Formula, System, Theory, Remark, Result
reaction Hf(CH3O)(MeCp)2(CH2)* → Hf(CH3O)(MeCp)2* + CH2* on Si-terminated HfSi(210) (axes b < c < a), -, rev-vdW-DF2, this method puts whole depositions too far uphill, reaction energy with each species adsorbed separately -0.08 eV
the reaction Rh(acac)* + O* → Rh(CH3C(O)CHC(CH2)O)* + OH* on Rh(100), acac: acetylacetonate, rev-vdW-DF2, this method puts whole depositions too far uphill, reaction energy with each species adsorbed separately -0.42 eV
dissociation of MoOBr3* into MoBr3* and O* on Si-terminated hexagonal MoSi2(10-11), -, RPBE//rev-vdW-DF2, this method puts whole depositions too far uphill; the surface itself rearranges, reaction energy with each species adsorbed separately -0.27 eV
H-terminated Ge(001)-(2×1), "reaction GeH3SiH3(g) + H* → GeH3* + SiH4(g) (exchange with a surface group; the two bonds swap partners) at a surface Sn atom next to Ge, cell cross-section 2.56 nm² parallel to the surface", HSE06-D3(BJ)//r²SCAN+rVV10, not checked against measurements; the path's product lies well above the lowest, "reaction energy after desorption of the gaseous product, relative to the separated reactants 0.55 eV; pre-desorption reaction energy, from separated reactants to adsorbed products 0.33 eV; ΔE_des of the gaseous product 0.22 eV"
surface reaction N2O_ads → N2_ads + O_ads on Ir(111) with 2.9 × 10¹⁴ cm⁻² of preadsorbed CH2CHCH2, 1.03 nm² of surface per periodic cell, rev-vdW-DF2, not checked against measurements, reaction energy with each species adsorbed separately -1.91 eV
CH3NCH2(a) → CH3NCH(a) + H(a) on the Si-terminated (110) face of Mo5Si3, -, r²SCAN+rVV10//rev-vdW-DF2, not checked against measurements, reaction energy with each species adsorbed separately 0.14 eV
Ti(C6H6)2(NH3)* → Ti(C6H6)2* + NH3* on N/Ti-terminated TiN(100), -, rev-vdW-DF2, this method puts whole depositions too far uphill, reaction energy with each species adsorbed separately -0.83 eV
splitting of CH3N(CH)NH2* into co-products CH3NCH* and NH2* on the (110) face of tungsten, -, optB88-vdW//rev-vdW-DF2, not checked against measurements, reaction energy with each species adsorbed separately -2.44 eV
"NH2/NH-terminated a-Si3N4 (4.3 NH2 nm⁻², 4.3 NH nm⁻²)", "etch step (*N)SiF3 + HCl(g) → *NH + SiClF3(g) (HCl breaking the last Si-N back bond; once the site has reacted with 2 HF; the site also has a dative bond to *NH2), attack on the 1.73 Å bond of Si, initially 1.61, 1.61 and 1.63 Å from its three F neighbours and 1.73 and 2.15 Å from its two N neighbours, 1.16 nm² slab cell", r²SCAN+rVV10, "not checked against measurements; its edge-sharing tetrahedra may be unusually reactive; one patch of a glass that a learned potential made; one site of one small amorphous model; the surface is metastable, as it has a lower form", relative energy of the separated products (separated reactants = 0) 0.06 eV
SiH2Cl2* dissociation into SiHCl2* and H* on Si-terminated Mo3Si(110) with 7.4 preadsorbed Br atoms per nm², 1.35 nm² of surface per periodic cell, rev-vdW-DF2, not checked against measurements; an adsorbed state may be short-lived, reaction energy with each species adsorbed separately 0.90 eV
"OH/H-terminated Si(100)-(2×1) (one of each per dimer, all OH on the same side of the dimer row)", "reaction O-H* + O-Ti(NMe2)3* → (O)2Ti(NMe2)2* + HNMe2 (later ligand exchange; following O-H* + Ti(NMe2)4 → O-Ti(NMe2)3* + HNMe2; the grafted Ti is bonded to one O of the surface), calculated in a cell of 1.18 square nanometers", r²SCAN+rVV10, not checked against measurements; may be largely strain, "reaction energy to the separated products 0.00 eV; reaction energy to the adsorbed products, before desorption -0.50 eV; energy required to desorb the gaseous product 0.50 eV"
reaction HCOOH* → HCOO* + H* on Ru(0001) precovered with 1.3 DMBD per nm², "1.59 nm² cell, dmbd: 2,3-dimethylbutadiene", r²SCAN+rVV10//rev-vdW-DF2, not checked against measurements, reaction energy with each species adsorbed separately -1.30 eV